Calculated properties

Compound	Space group	Case	Theory	Remark	Result
L12 Cu3Au	Pm-3m	(111) surface, 6.4 Å film	optB86b-vdW	doubtful: it includes the strain energy of another functional's geometry	surface energy 1.47 J/m²
lautite (CuAsS)	-	(010) face, film thickness 5.6 Å	r2SCAN meta-GGA	-	ionization potential 5.01 eV